Calculated properties

Cu3AsSe4 (space group I-42m), r2SCAN structure; r2SCAN + Boltzmann transport with a constant relaxation time (remark: this method missed its lab check on Hall coefficients for a constant mean free path; a component's sign depends on the scattering that is assumed); ordinary R_H at 295 K (H ∥ a, low-field limit, negative if electron-like): 5.37 ×10⁻¹⁰ m³/C; ordinary Hall coefficient R_0 in the low-field limit (T = 295 K, H ∥ c, negative for electrons): -1.92 ×10⁻¹⁰ m³/C; orientationally averaged weak-field ordinary Hall coefficient at 295 K: 2.94 ×10⁻¹⁰ m³/C
amorphous In-Ga-Zn oxide (In:Ga:Zn = 1:3:2), In atom (bonded to 4 O; to 5 O without the defect; 2.85 Å from the defect) at interstitial H (charge -1; as H on metal; nearest metals In at 1.8 Å, Zn at 2.0 Å, In at 2.8 Å, Ga at 2.9 Å and Zn at 3.2 Å); HSE06 on r2SCAN geometries (remark: such values missed their lab check, which had only other elements; a learned potential made the glass; usually not the lowest form at this charge); C_Q(¹¹⁵In): 289 MHz
free-standing ZrO2 slab (parent phase: monoclinic P21/c, orientation: (010), cation layers: 6), added O coverage of 2 per 27 Å² on each face, bound as peroxide; LDA on r2SCAN+rVV10 geometries (remark: not checked against measurements); γ_surf (mean of both faces, relative to the crystal and free O2 at 0 K): 1.05 J/m^2; energy measured from the monoclinic (P21/c) bulk and a reservoir of free O2 at 0 K: 293.2 meV per cation; ΔE per O added as peroxide (from bare film + O2, ΔE < 0 favourable): -0.442 eV; unsigned vacuum potential jump ΔV_vac between opposite faces: 0.01 eV
silicon (100)-(2×1) with a single hydrogen on each dimer atom, etch step (*Si)2(*SiH)SiH + H2O(g) → (*Si)2(*SiH)Si(OH) + H2(g) (H2O replacing H), lateral cell area of 1.18 nm²; rev-vdW-DF2//r2SCAN+rVV10 (remark: r2SCAN+rVV10 missed its lab check on barriers); E_a from the adsorbed state: 1.54 eV; ΔE_TS (relative to the separated reactants): 1.33 eV; reverse activation barrier relative to the adsorbed products: 1.97 eV; overall energy barrier, desorption included (largest energy rise from any state to any later state): 1.54 eV